Computed values

r2SCAN+D3(BJ) run on ordered K₂.₅Li₀.₅Sb [R3̄m, #166] finished: theoretical band gap = 1.16 eV
HSE run on Cs₂Se, film, in (010) orientation,, about 10 Å thick, with Rb for the outermost Cs finished: electron affinity = 1.00 eV
r²SCAN run on ScIrCoGa [F4̄3m, #216], Nb replacing Sc, 1 in 8 finished: lattice constant a = 6.121 Å, mean distance from the doped site to its 8 nearest neighbours = 2.605 Å, change in volume per atom = 1.538 %
GGA-PBEsol run on KInTe₂ [I4/mcm, #140] finished: energy of formation = -0.67 eV per atom
r²SCAN run on Zr₆CrN₇ [R3̄m, #166] finished: density of states within about 0.4 eV of the Fermi level = 0.295 states/eV per atom, spin polarisation near the Fermi level = -5.34 %, largest spin moment on one atom = 2.402 μB
HSE run on Au₄Cu₂Zn₃, film, in (001) orientation,, about 12 Å thick (on the ordered crystal's own axes), with Pd for the outermost Au (remark: doubtful) finished: density of states within about 0.2 eV of the Fermi level = 0.243 states/eV per atom
GGA-PBEsol run on AgSn₄Se₅ [I4/m, #87], (110) face, 6.5 Å film finished: density of states within about 0.2 eV of the Fermi level = 0.363 states/eV per atom
r2SCAN+SOC run on LaGa₂Al₄ [Cmmm, #65], (100) face, 6.3 Å film finished: surface energy = 0.90 J/m²